Simulation summary

1. Bi3ScO6 in R-3: PBEsol computed E_gap 2.2 eV
2. orthorhombic CoLa3 (001) surface in #62, film thickness 13.0 Å: r²SCAN+rVV10 near-Fermi-level density of states (DOS, window half-width ≈ 0.2 eV) 1.132 states/eV per atom
3. rhombohedral V2Te3 in #148: PBEsol (remark: not the ground state) formation energy per atom -0.3 eV/atom
4. orthorhombic W3S2Te2Se2 in #44: r²SCAN+rVV10 computed E_gap 0.2 eV
5. trigonal Bi2Pb2S3Po2 in #164, neutral missing S atom (next to 3 Bi and 3 Pb), 36-atom host supercell: r²SCAN+rVV10 computed widest band gap in the vicinity of the Fermi level 0.306 eV, computed energy of the lowest unoccupied state relative to the highest occupied state 0.184 eV
6. tetragonal Al5PdRh4 in #123: PBEsol lowest optical-branch frequency at the BZ center (negative for an imaginary mode) 73.53 1/cm
7. triclinic SiO2 in #1, neutral Fe interstitial, O-rich environment, 48 atoms per supercell: HSE06 formation energy E_f 3.7 eV
8. orthorhombic Cu2Rh4Ir in #44: LDA near-Fermi-level density of states (DOS, window half-width ≈ 0.4 eV) 1.219 states/eV per atom
9. UIr3B2 in P6/mmm, Rh substituting for Ir, 1 in 18: v2-sregTM near-Fermi-level density of states (DOS, window half-width ≈ 0.4 eV) 0.787 states/eV per atom, spin polarization around the Fermi energy 52.92 %, total magnetic moment per cell 12.37 μ_B, maximum site-projected spin moment 2.140 μ_B
10. monoclinic SnCdGe2O6 (001) surface in #15, film thickness 10.5 Å: HISS ionisation energy 6.5 eV
11. VNbO4 in P2/c: PBEsol (remark: without LO-TO splitting) maximum zone-center phonon frequency (no LO-TO splitting) 675 1/cm
12. BaScAgS2Se in Cmcm: r2SCAN electron band mass 0.95 m0
13. tetragonal CrZrB (001) surface in #129, film thickness 20.1 Å: PBEsol near-Fermi-level density of states (DOS, window half-width ≈ 0.2 eV) 0.610 states/eV per atom
14. monoclinic InIr8La3 in #8, Ir-site Ag (site 2 of 4), site fraction 1/24: r2SCAN ΔE_sub 0.5 eV
15. trigonal Zn3PdPt2Zr3 in #157, Zn-site Hg, site fraction 1/9: SevenNet-l3i5 (machine-learned potential) ΔE_sub 0.4 eV
16. tetragonal NbTi4N4 in #87, neutral Ti-on-Nb antisite, 36-atom host supercell: r2SCAN near-Fermi-level density of states (DOS, window half-width ≈ 0.4 eV) 0.447 states/eV per atom
17. L11 CuPt, Pt-site Cd, dopant: Cd, 25%: r2SCAN unit-cell edge length a 2.776 Å, cell parameter along the c axis 12.66 Å, average bond length at the dopant site (12 nearest neighbors) 2.713 Å, atomic volume change ΔΩ/Ω0 3.436 %
18. Au7Zn2Ga2 in Imm2: HISS near-Fermi-level density of states (DOS, window half-width ≈ 0.4 eV) 0.229 states/eV per atom
19. cubic SnPtTa6 in #200, neutral Pt-on-Sn antisite, 32-atom host supercell, chemical potentials taken from the elemental phases: SevenNet-0 (machine-learned potential) formation energy E_f -1.1 eV
20. trigonal ordered Sr0.5Ca0.5Si2 in #164: r²SCAN-L near-Fermi-level density of states (DOS, window half-width ≈ 0.4 eV) 0.164 states/eV per atom
21. tetragonal Ga4Cu3Sr2Ge in #115, Ge-site In, site fraction 1/4: r2SCAN unit-cell edge length a 4.264 Å, cell parameter along the c axis 10.62 Å, average bond length at the dopant site (4 nearest neighbors) 2.687 Å, atomic volume change ΔΩ/Ω0 1.066 %
22. HfZr2Cr2N5 in C2/m, (010) surface, 8.9 Å film: PBEsol near-Fermi-level density of states (DOS, window half-width ≈ 0.2 eV) 0.329 states/eV per atom, spin polarization around the Fermi energy -32.23 %, maximum site-projected spin moment 2.692 μ_B
23. monoclinic Ga3In3PSb5 in #8, In-site Cd (next to 1 P and 3 Sb), site fraction 1/9: optB88-vdW (remark: doubtful: it includes the strain energy of another functional's geometry) ΔE_sub 0.4 eV
24. monoclinic InSbTe4 (010) surface in #12, film thickness 8.6 Å: PBEsol mean nearest-neighbour (NN) spacing 2.846 Å, film thickness (nucleus to nucleus) 7.662 Å, shortest nearest-neighbor distance 2.792 Å
25. monoclinic RhAgF5 in #15, neutral missing F atom (site 1 of 3), 28-atom host supercell, chemical potentials taken from the elemental phases: r²SCAN+rVV10 (remark: doubtful: it includes the strain energy of another functional's geometry) formation energy E_f 3.4 eV
26. cubic AlRuSr2O6 in #225, Sr-site Na, site fraction 1/8: r2SCAN (remark: not the ground state) total magnetic moment per cell 11 μ_B, maximum site-projected spin moment 1.813 μ_B
27. Hf9In2Al in P4/mmm, neutral H interstitial, 24-atom cell, from the pure elements: HSE06 (remark: doubtful: it includes the strain energy of another functional's geometry) formation energy E_f -0.8 eV
28. monoclinic ordered PtSe1.5Te0.5 in #6, two-dimensional crystal, 1-layer slab: r²SCAN+D3(BJ) (remark: doubtful) ionisation energy 5.2 eV
29. hexagonal Al6CuLi3Ni2Y6 in #174: PET-OMat-S (machine-learned potential) mean atomic volume 20 A^3/atom
30. tetragonal Al2In2PAs3 in #115: HSE06 computed widest band gap in the vicinity of the Fermi level 1.675 eV, computed energy of the lowest unoccupied state relative to the highest occupied state 1.675 eV
31. Ni3Cu in Cmmm: SOGGA near-Fermi-level density of states (DOS, window half-width ≈ 0.4 eV) 1.498 states/eV per atom, spin polarization around the Fermi energy -45.12 %, maximum site-projected spin moment 0.508 μ_B
32. orthorhombic Zn5Co2La in #71, neutral missing La atom, 32-atom host supercell, chemical potentials taken from the elemental phases: PET-MAD-S 1.6 (machine-learned potential) formation energy E_f 4.2 eV